Computed values

Calculations on TaTi2Ru3 (P4/mmm) with HSE06 yield a lowest optical phonon at the zone centre (negative if imaginary) of 101.6 cm⁻¹.
With PBEsol, we obtain for Ti3PtN (Pm-3m) a lowest optical phonon at the zone centre (negative if imaginary) of 115.9 cm⁻¹.
Calculations on C3NSc5 (P6_3mc, hexagonal) (+3% shear, axes [0001] and [1-100]) with r²SCAN yield a lowest optical phonon at the zone centre (negative if imaginary) of 42.29 cm⁻¹.
With optPBE-vdW, we obtain for AgPdY2 (P4/mmm, tetragonal) (-1% isotropic strain within the (110) plane) a lowest optical phonon at the zone centre (negative if imaginary) of 77.75 cm⁻¹.